formula & space group & method & average self-force constant of Cu [N/m] & average self-force constant of Mg [N/m] & average self-force constant of In [N/m] & average self-force constant of Se [N/m] \\
\hline
monoclinic CuMg$_2$InSe$_4$ & Cm, No. 8 & r²SCAN+rVV10 & 52 & 103 & 133 & 120 \\